Simulation summary

r2SCAN+rVV10 predicts that Ag3TaS4 (P-43m) has a magnetic moment per atom of 0.00 Bohr magnetons per atom.
r²SCAN predicts that TiNbSn (P63/mmc) has a magnetic moment per atom of 0.30 Bohr magnetons per atom.
G0W0 with the Bethe-Salpeter equation (from r2SCAN) predicts that scheelite-type rubidium pertechnetate has a computed G0W0+BSE optical gap of 3.49 eV, a lowest direct exciton energy (G0W0+BSE) of 3.49 eV and a computed electron–hole binding energy counted in the optical gap E_opt of 3.13 eV.
r2SCAN+rVV10 predicts that Hf2(CN2)N2 (Immm) has a computed VBM–CBM gap of 2.22 eV.
r²SCAN predicts that AcFe5As3 (P21/m) has a maximum on-site magnetic moment of 2.95 μ_B, a volume magnetization μ0M of 0.63 T, a spin polarization ratio at the Fermi energy (absolute value) of 38 % and an energy advantage of parallel spin alignment over the best alternative arrangement of -4 meV per magnetic atom.
r²SCAN predicts that NaLaSe2 (R-3m) has a density ρ of 4.66 g/cm^3 and a formation energy ΔEcp relative to the most competing phases of -61 meV/atom.
r²SCAN gives LuF3 (Pnma) (no spin) a density ρ of 8.31 g/cm^3 and an atomisation energy per atom of 6.13 eV atom⁻¹. Experimentally, LuF3 (Pnma) has a density of 8.44 g/cm³.
GGA-PBE gives BaVO2N (Cmc21) a magnetic moment per atom of 0.00 Bohr magnetons per atom.
r²SCAN gives CuPN2 (Pna21) a density ρ of 5.28 g/cm^3, a formation energy ΔEcp relative to the most competing phases of 37 meV/atom and an atomisation energy per atom of 4.46 eV atom⁻¹.
r2SCAN+U gives Mg4NiO5 (R-3m) a V/N of 9.3 Å³/atom.
HSE06 predicts that Cs2GaSbBr6 (Fm-3m) has a computed VBM–CBM gap of 0.26 eV.
r²SCAN gives MgV8O9 (Pmmn) a V/N of 9.7 Å³/atom.
r2SCAN+U gives FeAuF6 (P-1) a formation energy of -1.82 eV atom⁻¹.
r²SCAN gives BaSrOs2O6 (P4/mmm) a magnetic moment per atom of 0.00 Bohr magnetons per atom.
r²SCAN predicts that NbNiB (Cmcm) has a density ρ of 8.11 g/cm^3, an atomisation energy per atom of 6.35 eV atom⁻¹ and a DOS at EF of 0.41 per eV per atom.
r²SCAN predicts that CeMgRe2B8 (Amm2) has a V/N of 10.2 Å³/atom.
r2SCAN+D4 gives TiH2(BH4) (Pban) a formation energy of -0.16 eV atom⁻¹.
HSE06 predicts that SrSnF6 (R-3) has a computed VBM–CBM gap of 8.04 eV.
r2SCAN+U predicts that MnCrO2(OH)2 (P21/c) has a V/N of 8.0 Å³/atom.
r²SCAN gives ReGaGe (P4/nmm) a computed VBM–CBM gap of 0.22 eV.
r²SCAN gives HfCu2P2 (P-3m1) a K0 of 141 GPa.
r²SCAN predicts that TmPtGe2 (Immm) (remark: 4f levels left out) has a computed VBM–CBM gap of 0.00 eV.
vdW-DF3-opt2 predicts that Na3ScZrSe5 (Cm) has a V/N of 23.0 Å³/atom.
r²SCAN gives Ra2MnReO6 (P-3m1) a V/N of 15.1 Å³/atom.